First-principles data

Q: What does DFT (r2SCAN) give for Ac2MgTiS6 (space group #12)?
A: The hole eff. mass (b direction) is 0.25 m0, the mh* (9° from a*) is 0.96 m0 and the hole eff. mass (9° from c) is 2.5 m0.

Q: What does r2SCAN+U give for Fe2GaO2(BO3) (space group #55)?
A: The effective mass of holes in the c direction is 1.6 m0 and the mh* along a is 29 m0.

Task: estimate the DFT (r2SCAN) result for Mg2Si2AsP3 (space group C2).
Answer: mh* (16° from a*) 0.35 m0, hole eff. mass (b direction) 0.63 m0 and hole eff. mass (16° from c) 0.68 m0

Q: What does r2SCAN+U give for Mg30CoVO32 (space group P4/mmm)?
A: The effective mass of holes in the c direction is 9.7 m0.

Task: estimate the DFT (r2SCAN) result for ErPaN2Se (space group #107).
Answer: effective mass of holes in the a–b plane 0.58 m0 and effective mass of holes in the c direction 1.1 m0

Task: estimate the DFT (r2SCAN) result for CaLa2HfO6 (space group P21/c).
Answer: hole effective mass at 7° from the a axis 3.2 m0, hole eff. mass (b direction) 4.4 m0 and effective hole mass along a direction tilted 7° from the normal to the a–b plane 4.5 m0

Q: What does r2SCAN+rVV10 give for Na3VO2(HIO6)·5H2O (space group #2)?
A: The hole effective mass at 14° from [11−1] is 23 m0.

Task: estimate the r2SCAN+rVV10 result for In2GaNpBr6 (space group R3).
Answer: effective mass of holes in the a–b plane 24 m0